First-principles data

formula  space group  case  functional  result
Ti₄Cr₂C₃N₃  P3m1  Si_C defect (site 3 of 3), sublattice concentration 1/12  DFT-PBEsol  unit-cell parameter a 3.009 Å; c-axis lattice parameter 14.41 Å; doped-site bond distance d_avg, averaged over the 6 nearest neighbours 2.335 Å; relative change in mean atomic volume 1.741 %
Cd4S3Te  Cm  -  DFT (r2SCAN)  unit-cell parameter a 15.78 Å; lattice constant b 4.288 Å; c-axis lattice parameter 7.388 Å
Sc₇Ga₃N₂  Cmmm  -  DFT (r2SCAN)  unit-cell parameter a 4.383 Å; lattice constant b 21.99 Å; c-axis lattice parameter 4.284 Å
ZrTiZnGa  I4̄m2  -  DFT (r2SCAN)  unit-cell parameter a 4.190 Å; c-axis lattice parameter 7.706 Å